First-principles data

Compound	Case	Method	Remark	⁷¹Ga QCC (C_Q) [MHz]	Asymmetry ηQ of the quadrupole coupling tensor
a-In–Ga–Zn–O with cation ratio In:Ga:Zn = 1:1:2	Ga atom (with a share of the trapped electrons; neighbours O at 1.84, 1.89 and 1.93 Å; nearest metal Ga at 2.44 Å; 1.74 Å from the defect) at an O vacancy holding one H (charge -1; as H on metal; the missing O was bonded to 2 Ga and 1 Zn; nearest metals Ga at 1.5 Å, Ga at 1.7 Å, Zn at 2.1 Å, Zn at 3.2 Å and Zn at 3.4 Å)	LAK on r2SCAN geometries	such values missed their lab check; a learned potential made the glass; metals trap two of the electrons, and in HSE06 such forms are almost never as stable as charge +1; the sign means little, as η is near 1	15.7	0.95